Calculated properties

1. 4H-SiC (P63mc), vacancy–carbon defect pair (V_Si–C_Si), 4H polytype, charge state -2, point group Cs: RPBE at r²SCAN's lattice (remark: the ground state's spin is unsure; further local modes may be missing) smallest bond length r(C–C) in the defect center 1.568 Å